Calculated properties

With DFT-HSE06, we obtain for a Ge atom (bonded to 1 N at 1.85 Å and 3 Ge at 2.41 to 2.48 Å; 1.2 Å into the Ge from the interface) in a stack of nitrided GeO₂ layer on (001)-oriented Ge (remark: one small model of the interface) a ground-state intrinsic atomic orbital (IAO) charge on the germanium atom of 0.37 e.